## polar orthorhombic (Pca21) ZrO2 with Mg on 6.25% of the cation sites and Nb on 12.5% of the cation sites, stress-free, one quasi-random Zr26Nb4Mg2O64 cell, uniform polarization reversal with the polar and spacer layers swapping roles
r²SCAN results
remark: not checked against measurements
energy of the reversed state relative to the start, with the dopants left in place: 0.4 meV per formula unit
spontaneous polarization (half the charge switched along c): 49.8 μC/cm²

## polar orthorhombic (Pca21) ZrO2 with Sc on 12.5% of the cation sites and Mo on 6.25% of the cation sites, stress-free, one quasi-random Zr26Sc4Mo2O64 cell, uniform polarization reversal with the polar and spacer layers swapping roles
GGA-PBEsol results
remark: not checked against measurements
energy of the reversed state relative to the start, with the dopants left in place: -0.3 meV per formula unit
spontaneous polarization (half the charge switched along c): 49.0 μC/cm²

## polar Pca2₁ HfO2 containing Sc on 6.25% of cation sites together with compensating O-site vacancies on 1.56% of O sites, (001) film at 0% biaxial strain, one quasi-random Hf30Sc2O63 cell, uniform polarization reversal with the polar and spacer layers swapping roles
r²SCAN results
remark: not checked against measurements
energy of the reversed state relative to the start, with the dopants left in place: 11.8 meV per formula unit
spontaneous polarization (half the charge switched along c): 48.4 μC/cm²

## polar orthorhombic (Pca21) ZrO2 with Ce on 6.25% of the cation sites, (001) film at +3% biaxial strain, one quasi-random Zr30Ce2O64 cell, uniform polarization reversal through the tetragonal structure
r²SCAN results
remark: not checked against measurements; the tetragonal structure is no minimum here, so the path may pass by others
energy of the reversed state relative to the start, with the dopants left in place: 2.8 meV per formula unit
spontaneous polarization (half the charge switched along c): 33.9 μC/cm²

## polar orthorhombic (Pca21) HfO2 with Sr on 3.12% of the cation sites and W on 3.12% of the cation sites, stress-free, one quasi-random Hf30SrWO64 cell, uniform polarization reversal with the polar and spacer layers swapping roles
r²SCAN+rVV10 results
remark: not checked against measurements
energy of the reversed state relative to the start, with the dopants left in place: 0.9 meV per formula unit
spontaneous polarization (half the charge switched along c): 53.1 μC/cm²

## Hf0.5Zr0.5O2:(Al,H) in the polar Pca2₁ phase, 6.25% cation-site Al and 3.12% anion-site H, stress-free, one quasi-random Hf15Zr15Al2O62H2 cell, uniform polarization reversal with the polar and spacer layers swapping roles
r²SCAN results
remark: not checked against measurements
energy of the reversed state relative to the start, with the dopants left in place: 32.7 meV per formula unit
spontaneous polarization (half the charge switched along c): 43.0 μC/cm²

## polar orthorhombic (Pca21) Hf0.5Zr0.5O2 with Zn on 3.12% of the cation sites and compensating vacancies on 1.56% of the O sites, (001) film at +2% biaxial strain, one quasi-random Zr16Hf15ZnO63 cell, uniform polarization reversal through the tetragonal structure
GGA-PBEsol results
remark: not checked against measurements; the tetragonal structure is no minimum here, so the path may pass by others
energy of the reversed state relative to the start, with the dopants left in place: 8.3 meV per formula unit
spontaneous polarization (half the charge switched along c): 42.9 μC/cm²

## polar o-ZrO2 co-doped on the cation sublattice with Mg (6.25%) and Mo (6.25%), stress-free, one quasi-random Zr28Mg2Mo2O64 cell, uniform polarization reversal with the polar and spacer layers swapping roles
DFT-LDA results
remark: not checked against measurements
energy of the reversed state relative to the start, with the dopants left in place: 4.7 meV per formula unit
spontaneous polarization (half the charge switched along c): 56.1 μC/cm²

## polar Pca2₁ HfO2 containing Gd on 6.25% of cation sites together with compensating O-site vacancies on 1.56% of O sites, (001) film at +2% biaxial strain, one quasi-random Hf30Gd2O63 cell, uniform polarization reversal with the polar and spacer layers swapping roles
DFT-LDA results
remark: not checked against measurements
energy of the reversed state relative to the start, with the dopants left in place: 13.2 meV per formula unit
spontaneous polarization (half the charge switched along c): 45.7 μC/cm²

## polar Pca2₁ HfO2 containing Al on 12.5% of cation sites together with compensating O-site vacancies on 3.12% of O sites, (001) film at -2% biaxial strain, one quasi-random Hf28Al4O62 cell, uniform polarization reversal through the tetragonal structure
GGA-PBEsol results
remark: not checked against measurements; a more distorted form of the stress-free polar phase is lower
energy of the reversed state relative to the start, with the dopants left in place: 14.5 meV per formula unit
spontaneous polarization (half the charge switched along c): 39.5 μC/cm²

## Hf0.5Zr0.5O2:(Sc,Cl) in the polar Pca2₁ phase, 6.25% cation-site Sc and 3.12% anion-site Cl, stress-free, one quasi-random Hf15Zr15Sc2O62Cl2 cell, uniform polarization reversal with the polar and spacer layers swapping roles
DFT-LDA results
remark: not checked against measurements
energy of the reversed state relative to the start, with the dopants left in place: 66.0 meV per formula unit
spontaneous polarization (half the charge switched along c): 52.1 μC/cm²